- Li2TaGa in P4mm: r²SCAN ρ 6.70 g/cm^3, E_coh 3.48 eV/atom, total density of states (TDOS) at E_F 0.277 per eV per atom
- Ru3TcO in P-3m1, #164: r²SCAN ρ 10.69 g/cm^3, E_compound − E_competing phases 51 meV/atom, E_coh 6.08 eV/atom, total density of states (TDOS) at E_F 0.53 per eV per atom
- BiSe2 in C2/m, #12, nonmagnetic calculation: rev-vdW-DF2 ρ 7.33 g/cm^3, total density of states (TDOS) at E_F 0.502 per eV per atom
- Ni9Sb8 in P-6m2, #187: r²SCAN ρ 8.82 g/cm^3, E_compound − E_competing phases 29 meV/atom, E_coh 3.87 eV/atom, total density of states (TDOS) at E_F 0.43 per eV per atom
- Ga2MgSe4 in P2/m, #10: r2SCAN+rVV10 ρ 4.65 g/cm^3, E_compound − E_competing phases 53 meV/atom, E_coh 3.53 eV/atom
- Al3OsLu2 in P63/mmc, #194: r²SCAN ρ 9.45 g/cm^3, E_compound − E_competing phases -129 meV/atom, E_coh 5.24 eV/atom, total density of states (TDOS) at E_F 0.55 per eV per atom
- Ga2RbCsS4 in C2/c, #15: r²SCAN ρ 3.65 g/cm^3, E_coh 3.62 eV/atom
- Ge3Ir2Te3 in R-3: r2SCAN+rVV10 ρ 9.05 g/cm^3, E_compound − E_competing phases -34 meV/atom, E_coh 4.75 eV/atom
- Sn2CuNi11Te2Se2 in P4mm, #99: r²SCAN ρ 8.51 g/cm^3, E_coh 4.11 eV/atom, total density of states (TDOS) at E_F 0.522 per eV per atom
- Ni6MoSi in Fm-3m, #225: r²SCAN ρ 8.91 g/cm^3, E_compound − E_competing phases 136 meV/atom, E_coh 4.89 eV/atom, total density of states (TDOS) at E_F 0.67 per eV per atom
- La8Bi7O32As in P2, #3: r²SCAN ρ 7.41 g/cm^3, E_compound − E_competing phases 33 meV/atom, E_coh 5.14 eV/atom
- CoIn2Sn in P42/mnm: r²SCAN ρ 7.96 g/cm^3, E_compound − E_competing phases 107 meV/atom, E_coh 3.10 eV/atom, total density of states (TDOS) at E_F 0.53 per eV per atom